Crystal, Symmetry, System, Theory, Result, measured
CdK6Te4, "P63mc, No. 186", -, r²SCAN, density 3.19 g/cm³; energy above competing phases -24 meV/atom; cohesive energy 2.56 eV/atom, -
Au2ScSi2, "I4/mmm, No. 139", -, r²SCAN, density 9.36 g/cm³; energy above competing phases 126 meV/atom; cohesive energy 4.44 eV/atom; states at Fermi level 0.25 per eV per atom, -
Ru2Si2Th, "I4/mmm, No. 139", -, GGA-PBEsol, density 9.63 g/cm³; states at Fermi level 0.52 per eV per atom, -
γ′-GaSe, -, -, r2SCAN+rVV10, density 5.02 g/cm³; energy above competing phases -86 meV/atom; cohesive energy 3.54 eV/atom, GaSe (phase not stated): density 5.03 g/cm³ (298 K)
AlMg4NaP4, "C2/m, No. 12", -, r²SCAN, density 2.26 g/cm³; cohesive energy 3.25 eV/atom, -
Dy2InTl5, "I4/mmm, No. 139", -, r²SCAN, density 11.68 g/cm³; energy above competing phases 0 meV/atom; states at Fermi level 0.44 per eV per atom, -
AuMg2P3Sr2, "P63/mmc, No. 194", -, r²SCAN, density 4.59 g/cm³; energy above competing phases 2 meV/atom; cohesive energy 3.69 eV/atom, -
FeLu3N4, "Pmmm, No. 47", -, r²SCAN, density 10.79 g/cm³; cohesive energy 6.15 eV/atom; states at Fermi level 0.011 per eV per atom, -
AgAsMoO6, "Pbca, No. 61", -, r²SCAN, density 4.92 g/cm³; energy above competing phases 39 meV/atom; cohesive energy 4.59 eV/atom, -
NaS2Tl, "I4/mcm, No. 140", -, r²SCAN, density 5.20 g/cm³; energy above competing phases 44 meV/atom; cohesive energy 2.92 eV/atom, -
GaAl3O6, Pna21, no spin, r²SCAN, density 4.41 g/cm³; cohesive energy 6.05 eV/atom, -
Ga3V, "I4/mmm, No. 139", -, r²SCAN, density 7.51 g/cm³; cohesive energy 3.49 eV/atom; states at Fermi level 0.186 per eV per atom, -